{"compound": "tetragonal Ca3La4", "space_group": "I4/mmm", "method": "MACE-MPA-0 (machine-learned potential)", "elastic constant C44 [GPa]": 21.67, "Poisson's ratio (Hill average)": 0.227, "longitudinal speed of sound in a polycrystal [km/s]": 3.293, "transverse speed of sound in a polycrystal [km/s]": 1.957, "elastic Debye temperature [K]": 189.8}
{"compound": "trigonal BaTlAs", "space_group": "P3m1", "method": "PET-OMat-S (machine-learned potential)", "elastic constant C44 [GPa]": 18.65, "Poisson's ratio (Hill average)": 0.284, "longitudinal speed of sound in a polycrystal [km/s]": 2.639, "transverse speed of sound in a polycrystal [km/s]": 1.450, "elastic Debye temperature [K]": 147.2}
{"compound": "tetragonal AgZnTe2", "space_group": "I-42d", "method": "PET-OMat-S (machine-learned potential)", "elastic constant C44 [GPa]": 3.47, "Poisson's ratio (Hill average)": 0.455}
{"compound": "rhombohedral Cd3ZnSTe3", "space_group": "R3m", "method": "Stillinger-Weber (force field)", "elastic constant C44 [GPa]": 20.59, "Poisson's ratio (Hill average)": 0.296, "longitudinal speed of sound in a polycrystal [km/s]": 3.751, "transverse speed of sound in a polycrystal [km/s]": 2.019, "elastic Debye temperature [K]": 215.7}